When one impact of a neutral 50 eV Ar atom on restructured a-Si₃N₄ with NH₂ and NH (incident along the normal, on a line that passes 1.32 Å from N 3.1 Å below the top and 1.86 Å from N 2.8 Å below the top, slab at 0 K) is calculated with r2SCAN molecular dynamics (remark: the slab is thin for this impact; one trajectory, not a mean; a learned potential made the glass), the maximum depth d_max of Ar below the topmost host atom (negative above it) is 2.88 Å.
When an In atom (with a share of the trapped electrons; neighbours O at 2.14, 2.14, 2.23, 2.56 and 2.62 Å; nearest metal In at 3.05 Å; 1.74 Å from the defect) at an O vacancy with one H 2.0 Å away (charge -1; as H on metal; the missing O was bonded to 3 In; the metals nearest to the vacant site are In at 1.7 Å, In at 1.7 Å, In at 2.2 Å, Ga at 3.6 Å and Ga at 3.6 Å) in amorphous In-Ga-Zn-O (In:Ga:Zn = 3:1:2) is calculated with DFT (r2SCAN) (remark: such values missed their lab check, which had only other elements; a learned potential made the glass; metals trap two of the electrons, and in HSE06 such forms are almost never as stable as charge +1; the sign means little, as η is near 1), the ¹¹⁵In quadrupolar coupling constant C_Q is -202 MHz and the EFG asymmetry parameter η is 0.97.
When the Ni(B) defect in c-boron nitride (charge 0, spin 3/2, about Td symmetry, nucleus: B with 4 N at 1.53 to 1.58 Å, 2.6 Å from the atom with the most spin, mean of 12 alike) is calculated with r2SCAN on HSE06 geometries (remark: the sign means little, as η is near 1), the e²qQ/h for ¹¹B is 0.23 MHz.
When P21/c Hf₀.₅Zr₀.₅O₂ with 9.38% of the cations replaced by Al and 9.38% by V (stress-free, one quasi-random Hf13Zr13Al3V3O64 cell) is calculated with r2SCAN+rVV10, the density is 7.282 g/cm3 and the effective polar optical phonon frequency is 337 cm⁻¹.